Calculated properties

DFT-r2SCAN run on monoclinic Ca2Ni2Ge2N [C2/m] finished: DOS at the Fermi level = 0.55 per eV per atom
r²SCAN+U run on rhombohedral KNa2CeI6 [R3] finished: spontaneous magnetization = 0.027 T